* cubic Cs3Sb (space group Fm-3m), ε_[110] = -1%, uniaxial: DFT-PBE ΔE vs. the undeformed cell 0.172 meV per atom, uniaxial stress σ (positive in tension) -0.098 GPa
* WSnSe4 (space group P-6m2): rev-vdW-DF2 D(E) averaged from about 0.2 eV below to about 0.2 eV above E_F 0.319 states/eV per atom
* Sn2CuAg5 (space group Pmm2), ε_[010] = +0.5%, uniaxial: PBEsol+D3 D(E) averaged from about 0.2 eV below to about 0.2 eV above E_F 0.279 states/eV per atom
* Ru2CoNiSi8 (space group R3m), at 4 GPa: DFT-PBE D(E) averaged from about 0.4 eV below to about 0.4 eV above E_F 0.348 states/eV per atom
* MoSi3C4 (space group P3m1): DFT (LDA) (remark: doubtful: it includes the strain energy of another functional's geometry) ΔH_f 0.0 eV/atom
* ordered In0.5Al0.25Ga0.25Sb0.25As0.75 (space group R3m): MACE-MPA-0 (machine-learned potential) wavenumber of the lowest-lying optical phonon at the Brillouin zone centre (negative if imaginary) 34.75 cm-1
* Sb4P3I3 (space group Pm), external pressure of 4 GPa: DFT-PBEsol cell parameter a 11.25 Å, b 3.852 Å, lattice parameter c 11.89 Å, ρ 6.196 g/cm^3, average nearest-neighbor distance 2.740 Å, shortest bond length from Sb to its first coordination sphere 2.561 Å
* hexagonal MoP: DFT-PBEsol cell parameter a 3.208 Å, lattice parameter c 3.171 Å, ρ 7.458 g/cm^3, average nearest-neighbor distance 2.438 Å, shortest bond length from P to its first coordination sphere 2.438 Å, longest P–X distance (X = first-shell neighbor) 2.438 Å; vs experiment: a = 3.23, c = 3.2 Å (WC type), density = 7.34 g/cm³ (hexagonal, 298 K)
* MoZrN2 (space group P-6m2): MACE-MPA-0 (machine-learned potential) wavenumber of the lowest-lying optical phonon at the Brillouin zone centre (negative if imaginary) 56.09 cm-1
* CdSn4S5 (space group I-4m2): DFT-PBE calculated energy gap 0.0 eV
* NiAs-type MoN (space group P6_3/mmc), +4.5% shear, axes [0001] and [11-20]: DFT-r2SCAN D(E) averaged from about 0.2 eV below to about 0.2 eV above E_F 0.450 states/eV per atom, ⟨v_F⟩ 7.082 10⁵ m/s
* Cu3Ni2 (space group C2/m), biaxial ε_∥ = +1%, (001) plane: DFT-PBE ΔE vs. the undeformed cell 1.447 meV per atom, mean in-plane stress (negative in compression) 2.180 GPa